{"compound": "ScCoPtSn", "space_group": "F-43m, no. 216", "method": "DFT (r2SCAN)", "colour CIELAB (L*)": 80, "colour CIELAB (a*)": -4, "colour CIELAB (b*)": 12, "colour CIELAB (C*)": 13}
{"compound": "Tl2CdMoF6", "space_group": "Fm-3m, no. 225", "method": "r2SCAN+U", "colour CIELAB (L*)": 38, "colour CIELAB (a*)": 24, "colour CIELAB (b*)": 34, "colour CIELAB (C*)": 41}
{"compound": "MnGaGe", "space_group": "P4/nmm, no. 129", "method": "DFT (r2SCAN)", "colour CIELAB (L*)": 77, "colour CIELAB (a*)": 0.00, "colour CIELAB (b*)": -2, "colour CIELAB (C*)": 2}
{"compound": "Zr6NiAu2", "space_group": "P-62m, no. 189", "method": "DFT (r2SCAN)", "colour CIELAB (L*)": 81, "colour CIELAB (a*)": -4, "colour CIELAB (b*)": 4, "colour CIELAB (C*)": 6}
{"compound": "Hf2CuZn3", "space_group": "Pmm2, no. 25", "method": "DFT (r2SCAN)", "colour CIELAB (L*)": 77, "colour CIELAB (a*)": 1, "colour CIELAB (b*)": 9, "colour CIELAB (C*)": 9}
{"compound": "InSn2GeTe4", "space_group": "P2/m, no. 10", "method": "r2SCAN+rVV10", "colour CIELAB (L*)": 87, "colour CIELAB (a*)": 2, "colour CIELAB (b*)": 0.00, "colour CIELAB (C*)": 2}
{"compound": "Y2ScSb3", "space_group": "C2/m, no. 12", "method": "r2SCAN+rVV10", "colour CIELAB (L*)": 70, "colour CIELAB (a*)": 1, "colour CIELAB (b*)": 1, "colour CIELAB (C*)": 1}
{"compound": "CrAlB4", "space_group": "Immm, no. 71", "method": "DFT (r2SCAN)", "colour CIELAB (L*)": 69, "colour CIELAB (a*)": 1, "colour CIELAB (b*)": -2, "colour CIELAB (C*)": 2}
{"compound": "ZrFeZn", "space_group": "Imma, no. 74", "method": "DFT (r2SCAN)", "colour CIELAB (L*)": 78, "colour CIELAB (a*)": 0.00, "colour CIELAB (b*)": 3, "colour CIELAB (C*)": 3}
{"compound": "CaLaNi2Sb2", "space_group": "P63/mmc", "method": "DFT (r2SCAN)", "colour CIELAB (L*)": 69, "colour CIELAB (a*)": 5, "colour CIELAB (b*)": 11, "colour CIELAB (C*)": 13}
{"compound": "Sc5Mg2Pd2Au", "space_group": "P4/mbm", "method": "DFT (r2SCAN)", "colour CIELAB (L*)": 79, "colour CIELAB (a*)": 1, "colour CIELAB (b*)": 3, "colour CIELAB (C*)": 4}
{"compound": "MgRhCuAu", "space_group": "Pmmm, no. 47", "method": "DFT (r2SCAN)", "colour CIELAB (L*)": 79, "colour CIELAB (a*)": 2, "colour CIELAB (b*)": 3, "colour CIELAB (C*)": 4}
{"compound": "Ti2FeAl2", "space_group": "I41/amd, no. 141", "method": "DFT (r2SCAN)", "colour CIELAB (L*)": 80, "colour CIELAB (a*)": 2, "colour CIELAB (b*)": 1, "colour CIELAB (C*)": 2}
{"compound": "MgNiGa", "space_group": "Imma, no. 74", "method": "DFT (r2SCAN)", "colour CIELAB (L*)": 79, "colour CIELAB (a*)": 4, "colour CIELAB (b*)": 6, "colour CIELAB (C*)": 7}
{"compound": "Cu2GeTe4", "space_group": "I-42m", "method": "r2SCAN+rVV10", "colour CIELAB (L*)": 54, "colour CIELAB (a*)": 7, "colour CIELAB (b*)": -11, "colour CIELAB (C*)": 13}
{"compound": "Li2Mg2NiRhIn2", "space_group": "P-4m2, no. 115", "method": "DFT (r2SCAN)", "colour CIELAB (L*)": 80, "colour CIELAB (a*)": 3, "colour CIELAB (b*)": 13, "colour CIELAB (C*)": 13}
{"compound": "Eu3InP3", "space_group": "Pnma, no. 62", "method": "r2SCAN+rVV10", "colour CIELAB (L*)": 63, "colour CIELAB (a*)": -2, "colour CIELAB (b*)": -6, "colour CIELAB (C*)": 6}
{"compound": "Pd2InSe3", "space_group": "P-3m1, no. 164", "method": "DFT (r2SCAN)", "colour CIELAB (L*)": 78, "colour CIELAB (a*)": 0.00, "colour CIELAB (b*)": -3, "colour CIELAB (C*)": 3}
{"compound": "CaSc2Pd4Ga", "space_group": "R-3m", "method": "DFT (r2SCAN)", "colour CIELAB (L*)": 71, "colour CIELAB (a*)": -2, "colour CIELAB (b*)": 6, "colour CIELAB (C*)": 7}
{"compound": "ScRh2B3", "space_group": "Cmcm", "method": "DFT (r2SCAN)", "colour CIELAB (L*)": 76, "colour CIELAB (a*)": 0.00, "colour CIELAB (b*)": 4, "colour CIELAB (C*)": 4}
{"compound": "Ca2RhPdSn4", "space_group": "Amm2, no. 38", "method": "DFT (r2SCAN)", "colour CIELAB (L*)": 75, "colour CIELAB (a*)": 1, "colour CIELAB (b*)": 1, "colour CIELAB (C*)": 1}
{"compound": "NiCu3", "space_group": "I4/mmm, no. 139", "method": "DFT (r2SCAN)", "colour CIELAB (L*)": 84, "colour CIELAB (a*)": -1, "colour CIELAB (b*)": 4, "colour CIELAB (C*)": 5}
{"compound": "Y5Sn11", "space_group": "Immm, no. 71", "method": "DFT (r2SCAN)", "colour CIELAB (L*)": 82, "colour CIELAB (a*)": 2, "colour CIELAB (b*)": 1, "colour CIELAB (C*)": 3}
{"compound": "Ta3Mn2Rh", "space_group": "P4/mmm", "method": "DFT (r2SCAN)", "colour CIELAB (L*)": 79, "colour CIELAB (a*)": 0.00, "colour CIELAB (b*)": 0.00, "colour CIELAB (C*)": 0.00}
{"compound": "NiGaGe", "space_group": "F-43m, no. 216", "method": "DFT (r2SCAN)", "colour CIELAB (L*)": 74, "colour CIELAB (a*)": -1, "colour CIELAB (b*)": -18, "colour CIELAB (C*)": 18}
{"compound": "BiScNbO6", "space_group": "P42nm, no. 102", "method": "DFT (r2SCAN)", "colour CIELAB (L*)": 53, "colour CIELAB (a*)": 6, "colour CIELAB (b*)": 5, "colour CIELAB (C*)": 7}
{"compound": "Cu3Ga4", "space_group": "C2/m, no. 12", "method": "DFT (r2SCAN)", "colour CIELAB (L*)": 88, "colour CIELAB (a*)": -1, "colour CIELAB (b*)": -3, "colour CIELAB (C*)": 3}
{"compound": "Sr2Ag5Ga3", "space_group": "P-4m2, no. 115", "method": "DFT (r2SCAN)", "colour CIELAB (L*)": 86, "colour CIELAB (a*)": -1, "colour CIELAB (b*)": 3, "colour CIELAB (C*)": 3}
{"compound": "PtSn4-type IrSn4", "method": "DFT (r2SCAN)", "colour CIELAB (L*)": 81, "colour CIELAB (a*)": -1, "colour CIELAB (b*)": -1, "colour CIELAB (C*)": 2}
{"compound": "Ba3ZnIn2", "space_group": "Cmmm, no. 65", "method": "DFT (r2SCAN)", "colour CIELAB (L*)": 84, "colour CIELAB (a*)": -2, "colour CIELAB (b*)": 1, "colour CIELAB (C*)": 2}
{"compound": "YSe2S", "space_group": "Cmcm", "method": "r2SCAN+rVV10", "colour CIELAB (L*)": 86, "colour CIELAB (a*)": -5, "colour CIELAB (b*)": 17, "colour CIELAB (C*)": 18}
{"compound": "NiSc6Se5", "space_group": "C2/m, no. 12", "method": "DFT (r2SCAN)", "colour CIELAB (L*)": 59, "colour CIELAB (a*)": 2, "colour CIELAB (b*)": -5, "colour CIELAB (C*)": 5}